Calculated properties

formula  space group  method  Au-site bond length averaged over the 10 nearest neighbours [Å]
Cu2In3Au2  No. 12  DFT-r2SCAN  2.920